HfWVIrO$_8$ (Pmmm, #47) by LDA (remark: doubtful) → ΔE$_{mix}$ vs. Pmmm HfWV$_2$O$_8$ and Pmmm HfWIr$_2$O$_8$ 13.33 meV atom⁻¹